Task: estimate the r2SCAN meta-GGA result for PtI3 (platinum triiodide) (space group C2/c).
Answer: E_f -0.38 eV atom⁻¹
Experimentally, PtI3 (phase not stated) has a formation enthalpy of -36.4 kJ/mol (298 K).

Q: What does r2SCAN meta-GGA give for intermetallic La2Rh2In3 (space group C2/m)?
A: The E_f is -0.74 eV atom⁻¹.

Task: estimate the rVV10 result for an isolated sheet of V2SnPt2Se10 (vanadium tin platinum selenide) (space group Cm) (1 layer thick).
Answer: E_f -0.32 eV atom⁻¹

Task: estimate the MACE-MPA-0 (machine-learned potential) result for SrRhAs (strontium rhodium arsenide) (space group P2_13).
Answer: E_f -0.83 eV atom⁻¹

Task: estimate the r2SCAN+D3(BJ)-ATM+SOC result for In2SeS (space group P6_3mc).
Answer: E_f -0.70 eV atom⁻¹

Q: What does PET-OMat-S (machine-learned potential) give for intermetallic Sr6Cu5AgZn6 (space group P-6)?
A: The E_f is -0.12 eV atom⁻¹.

Q: What does HSE06 hybrid DFT give for BaSr4Ca8 (space group C2/m) (remark: doubtful: it includes the strain energy of another functional's geometry)?
A: The E_f is 0.02 eV atom⁻¹.

Task: estimate the r2SCAN+SOC result for intermetallic Zr3Ga5 (space group Cmcm) (remark: doubtful: it includes the strain energy of another functional's geometry).
Answer: E_f -0.68 eV atom⁻¹